First-principles data

Crystal	System	Theory	Remark	Zero-point-corrected log10 of the reverse reaction rate in s⁻¹ at 125 °C	Zero-point-corrected log10 of the reverse reaction rate in s⁻¹ at 400 °C
N dangling bond (backed by two Si) near the interface of nitrided SiO2 on Si0.75Ge0.25(110) strained to Si	0.3 Å into the amorphous SiO2 from interface 2, total charge 0, reaction: N• + H2 → N-H + H	LC-ωPBE + transition-state theory with a kT/h prefactor	one path at one site in one model; the released atom ends up bonded, not free; not checked against measurements	-5.6	2.2
near-interfacial V_O in an amorphous Al2O3/In3GaZn2O8 bilayer, both layers amorphous	6.7 Å into the amorphous In3GaZn2O8 from interface 2, total charge +2, reaction: H in the O vacancy + H on a nearby anion → the vacancy + H2	r2SCAN + transition-state theory with a kT/h prefactor	one path at one site in one model; the end differs between HSE06 and r2SCAN; not checked against measurements	5.5	8.7
an O vacancy near the interface of amorphous Al2O3 on amorphous InGa3Zn2O8	5.1 Å into the amorphous Al2O3 from interface 2, total charge 0, reaction: the O vacancy + H2 → 2 H on its cations	HISS + transition-state theory with a kT/h prefactor	one path at one site in one model; not checked against measurements	-12.3	-1.8
near-interface N dangling bond back-bonded to three Ga atoms in Al2O3/GaN(0001)	1.0 Å into the GaN from interface 2, the N face, (000-1), of GaN against Al2O3, total charge 0, reaction: N• + H2 → N-H + H	HISS + transition-state theory with a kT/h prefactor	one path at one site in one model; not checked against measurements	6.5	9.3